Simulation summary

GGA-PBEsol run on ScAuO2 (R-3m) finished: directional harmonic mean hole mass ⟨1/m_h*⟩⁻¹ = 0.339 m_e, arithmetic mean of the Voigt and Reuss shear moduli = 44.26 GPa, VRH Young's modulus = 121.0 GPa, elastic constant C11 = 211.7 GPa, elastic constant C12 = 76.58 GPa
SCAN+rVV10 run on Ca2Nb2O7 (C2/m) finished: directional harmonic mean hole mass ⟨1/m_h*⟩⁻¹ = 1.839 m_e
GGA-PBEsol run on Sr3Y2Ag2O5Se2 (I4/mmm) finished: directional harmonic mean hole mass ⟨1/m_h*⟩⁻¹ = 0.702 m_e, arithmetic mean of the Voigt and Reuss shear moduli = 29.85 GPa, VRH Young's modulus = 79.93 GPa, elastic constant C11 = 126.0 GPa, elastic constant C12 = 93.94 GPa
GGA-PBEsol run on LiHg2TlSe2S2 (C2) (remark: doubtful: the gap is so narrow that the bands may be inverted) finished: directional harmonic mean hole mass ⟨1/m_h*⟩⁻¹ = 0.106 m_e
r2SCAN meta-GGA run on NaSr2LiCl6 (R3) finished: directional harmonic mean hole mass ⟨1/m_h*⟩⁻¹ = 1.611 m_e
HSE12s run on ordered Ba0.5Ca0.5Se3 (Amm2) finished: directional harmonic mean hole mass ⟨1/m_h*⟩⁻¹ = 0.497 m_e
r2SCAN meta-GGA run on RbCdGaBr6 (P312) (remark: doubtful) finished: directional harmonic mean hole mass ⟨1/m_h*⟩⁻¹ = 2.046 m_e
rVV10 run on LuScSe2BrCl (Pmm2) (remark: doubtful) finished: directional harmonic mean hole mass ⟨1/m_h*⟩⁻¹ = 0.586 m_e
r2SCAN meta-GGA run on BaCaGe4S10 (P1) (remark: doubtful) finished: directional harmonic mean hole mass ⟨1/m_h*⟩⁻¹ = 0.778 m_e
WC run on TlLaTe2 (R3m) finished: directional harmonic mean hole mass ⟨1/m_h*⟩⁻¹ = 0.282 m_e
GGA-PBEsol run on SrBi2Ga2O7 (R32) (remark: doubtful) finished: directional harmonic mean hole mass ⟨1/m_h*⟩⁻¹ = 2.921 m_e
GGA-PBEsol run on Cd2SiGePSbAs2 (P1) (remark: doubtful: the gap is so narrow that the bands may be inverted) finished: directional harmonic mean hole mass ⟨1/m_h*⟩⁻¹ = 0.069 m_e